- OH⁻-induced rupture of the Si–C bond of Si(OH)$_{3}$-CH$_{2}$SiH$_{3}$ (a molecular model of SiC or SiCO) in aqueous media, associative attack at 1 molar etchant, with 2 more water molecules included explicitly: ωB97M-V/C-PCM//B3LYP-D4 (remark: this method missed its lab check) Gibbs energy of the reactant complex relative to the separated reactants (25 °C) -20.9 kJ/mol, Gibbs energy of the first transition state relative to the separated reactants (Si-O forms, 25 °C) 28.0 kJ/mol, Gibbs energy of the intermediate relative to the separated reactants (adduct, 25 °C) 11.2 kJ/mol, Gibbs energy of the second transition state relative to the separated reactants (Si-C breaks and H transfer, 25 °C) 65.5 kJ/mol, Gibbs energy of the product complex relative to the separated reactants (25 °C) -94.3 kJ/mol
- initially bare monoclinic ZrO2(-111), after replacing 5.3 O per nm² by 2 F each, removal of one surface atom as ZrF4(g), 1.33 nm² cell: rev-vdW-DF2//r²SCAN+rVV10 (remark: not checked against measurements; an upper bound) removal energy (at the easiest site found, with any ligands taken from the surface) 3.83 eV
- rhombohedral perovskite LAO, Si–Sr complex ($\mathrm{Si_{Al}}$–$\mathrm{Sr_{La}}$), charge 0, C1 symmetry, atom: the defect's Si, with 6 O as neighbours: r²SCAN single-atom (Einstein) wavenumber (stiffest axis, with all other atoms held) 490 cm-1, single-atom (Einstein) wavenumber (middle axis, with all other atoms held) 485 cm-1, single-atom (Einstein) wavenumber (softest axis, with all other atoms held) 478 cm-1
- Ge3≡Ge• center near the Ge(001)/nitrided GeO$_{2}$ interface, 0.9 Å into the Ge from interface 2, total charge 0, reaction: Ge• + H2 → Ge-H + H: HISS (remark: one path at one site in one model; the released atom ends up bonded, not free; not checked against measurements) forward barrier 1.58 eV, reverse barrier 0.76 eV, reaction energy (final less initial state) 0.81 eV
- gas-phase reaction AlHMe2 → AlMe + CH4: PBE0-D3(BJ) (remark: not checked against measurements) reaction enthalpy at 298 K 105.9 kJ/mol, reaction entropy at 298 K and 1 bar 110 J/(mol K)
- a-SiO$_{2}$ (4.1 OH/nm²), band of the C-C stretch of CH3 bonded to C (mixed with the wag of CH2 bonded to C and Si; one mode per cell) at the reacting site after the step O-H* + Si(nPr)Cl3 → O-Si(nPr)Cl2* + HCl, simulation cell of 1.5 nm²: rev-vdW-DF2 (remark: not checked against measurements; one small patch, and a learned potential made the glass; the product may have lower forms) infrared intensity (per cell, field normal to the surface) 0.0 km/mol
- the aqueous cleavage of the Ge-Ge bond of GeH(OH)2-GeH3 (a cluster model of germanium) by OH⁻, 3 further explicit waters, etchant at 1 mol/L, associative path: LC-ωPBE-D3(BJ)/SMD//B3LYP-D4 (remark: this method missed its lab check) Gibbs energy of the reactant complex relative to the separated reactants (25 °C) 22.9 kJ/mol, Gibbs energy of the first transition state relative to the separated reactants (Ge-O forms, 25 °C) 40.6 kJ/mol, Gibbs energy of the first intermediate relative to the separated reactants (adduct, 25 °C) 37.1 kJ/mol, Gibbs energy of the second transition state relative to the separated reactants (Ge-Ge breaks, 25 °C) 84.4 kJ/mol, Gibbs energy of the second intermediate relative to the separated reactants (with the bond broken and a new group on the center, 25 °C) 69.6 kJ/mol, Gibbs energy of the third transition state relative to the separated reactants (H transfer, 25 °C) 86.5 kJ/mol
- reaction CH$_{3}$C(C)O(a) → CH$_{3}$CC(a) + O(a) on RhSi(011) in the MnP structure with Si termination (axes b < a < c): rev-vdW-DF2 C-O distance in the transition state (breaking bond) 2.23 Å, magnitude of the transition state's imaginary frequency (rigid slab) 271 cm-1, net Bader charge on the adsorbate in the transition state -1.85 e, zero-point correction to the forward barrier -0.08 eV
- HF attack on a TaO(OH)$_{2}$-OTaO(OH)$_{2}$ cluster representing Ta$_{2}$O$_{5}$ with Ta–O bond rupture in aqueous medium, 3 additional explicit water molecules, 1 M etchant, pathway in which the metal first binds the incoming group: LC-ωPBE-D3(BJ)/SMD//B3LYP-D4 (remark: this method missed its lab check; the metal has fewer neighbors than in many solids, so may react far more easily than its film; the metal may hold too few waters; ωB97M-V's barriers on metals are below measured ones; forms with a further bridge, which can be much lower, were left out) Gibbs energy barrier at 25 °C (largest rise from the reactants or any minimum reached first) 98.1 kJ/mol, log10 of the Eyring rate per bond in s⁻¹ (25 °C, 1 mol/L of etchant) -4.4
- amorphous In-Ga-O with In:Ga = 3:1, O atom (bonded to 3 In and 1 Ga; to 2 In and 1 Ga without the defect; 3.86 Å from the defect) at interstitial H (charge -1; as a hydroxyl; nearest metals Ga at 2.5 Å, In at 2.6 Å, In at 2.9 Å, Ga at 3.0 Å and In at 3.1 Å): r²SCAN (remark: such values missed their lab check; a learned potential made the glass; metals trap two of the electrons, and in HSE06 such forms are almost never as stable as charge +1; the sign means little, as η is near 1) quadrupole coupling C_Q of ¹⁷O -3.45 MHz, field-gradient asymmetry η 0.94
- amorphous oxide with a metal composition of In:Ga:Zn = 2:1:1, O atom (bonded to 2 Ga and 1 Zn; 3.11 Å from the defect) at an O vacancy (charge +2; the missing O was bonded to 2 In and 1 Ga; nearest metals In at 2.2 Å, Ga at 2.9 Å, Zn at 3.2 Å, In at 3.4 Å and Ga at 3.8 Å): LAK on r²SCAN geometries (remark: such values missed their lab check; a learned potential made the glass) quadrupole coupling C_Q of ¹⁷O 4.03 MHz
- low-density amorphous InGaZnO$_{4}$ (5.53 g/cm³), In atom (bonded to 5 O and 1 H; to 6 O without the defect; 2.03 Å from the defect) at an O vacancy holding one H (charge +1; as H on metal; the missing O was bonded to 3 In and 1 Ga; nearest metals Ga at 1.9 Å, In at 2.3 Å, In at 2.4 Å, In at 2.5 Å and In at 3.0 Å): r²SCAN (remark: not checked against measurements; a learned potential made the glass; without the cell's charged background, about 0.2 eV higher per unit of positive charge; with the core hole its sign may differ) initial-state In 1s binding-energy shift (relative to its element's mean in the defect-free film) 0.26 eV, initial-state In 1s binding-energy shift (relative to the same atom without the defect) 0.34 eV